Simulation summary

fluorinated m-HfO2(001) with 7.6 bridging F/nm², surface Hf atom (bonded to 4 O and 2 F, and to N of the adsorbate; 0.9 Å below the adsorbate-free surface's top heavy atom) beside intact adsorbed SiMe2(NMe2)2, at a coverage of 0.95/nm² by r2SCAN ΔSCF on r2SCAN+rVV10 geometries (remark: its lab check passed, but had no case like this; one of several forms of this termination; the surface is metastable, as it has a lower form; its calibration, in a metal, may not carry over; less sure for a transition metal in a compound) => Hf 4f7/2 BE (vs. E_vac of the adsorbate-free surface, one-point calibration to experiment) 22.65 eV